1. WV3S4Te4 (P-6m2): LDA (remark: doubtful: it includes the strain energy of another functional's geometry) formation energy -0.60 eV per atom
2. YNi2Ga2 (Fddd): r2SCAN formation energy -0.56 eV per atom
3. ZnLiNaTe<sub>2</sub> (I-4m2): LDA formation energy -0.70 eV per atom
4. ordered Sn<sub>0.2</sub>Ge<sub>0.8</sub>S<sub>0.4</sub>Te<sub>0.6</sub> (Cm): mBEEF (remark: doubtful: it includes the strain energy of another functional's geometry) formation energy -0.07 eV per atom
5. LiPtSr<sub>2</sub> (R3m): PBEsol formation energy -0.45 eV per atom
6. Nb<sub>2</sub>HfSi<sub>2</sub>C<sub>5</sub> (P3m1): PBEsol formation energy 0.05 eV per atom
7. PbBa<sub>4</sub>SeI<sub>2</sub> (P2/m): PBEsol formation energy -1.49 eV per atom
8. Al<sub>4</sub>Cu<sub>3</sub>Ir (Cmmm): vdW-DF2 (remark: doubtful: it includes the strain energy of another functional's geometry) formation energy -0.32 eV per atom